At the LDA on r²SCAN+rVV10 geometries level, a free-standing (001) film of 6 cation layers cut from antipolar orthorhombic (Pbca) HfO2 (indexed on a 10.0 × 5.2 × 5.0 Å cell, bare, doped with 2 La for Hf and 1 O vacancy per 52 Å² cell, dopants in the second cation layer) (remark: not checked against measurements; includes a lasting rearrangement of the host) shows a ΔE_sol(La) (hex. La2O3 in, monoclinic HfO2 out) of 0.270 eV per La and a doping-induced change in the vacuum level difference (dopant-side surface minus opposite surface) of -0.49 eV. According to r²SCAN on r²SCAN+rVV10 geometries, a Pca2_1 ZrO2 (111) slab in vacuum (6 cation layers) (P along c, +P face capped with 1 OH⁻ and −P face with 1 H⁺, 2 La substituting Zr plus 1 O vacancy per 46 Å² cell, dopants in the top cation layer of the +P face) (remark: not checked against measurements) has a ΔE_sol(La) (hex. La2O3 in, monoclinic ZrO2 out) of -1.004 eV per La. According to one-shot HSE06 on r²SCAN+rVV10 orbitals and geometries, a free-standing (101) slab of tetragonal (P42/nmc) Hf0.5Zr0.5O2 with 6 cation layers (indexed on a 3.6 × 3.6 × 5.2 Å cell, Hf and Zr in alternate planes, 1×2 cell, bare, doped with 2 La for Hf and 1 O vacancy per 90 Å² cell, dopants in the second cation layer at the face with the lower vacuum level before doping) (remark: not checked against measurements) has a ΔE_sol(La) (hex. La2O3 in, monoclinic HfO2 out) of -0.538 eV per La.